First-principles data

MACE-MPA-0+D3(BJ) (machine-learned potential) predicts that ordered SnS1.5Se0.5 in P3m1, No. 156 has a volume of 23 Å³ per atom.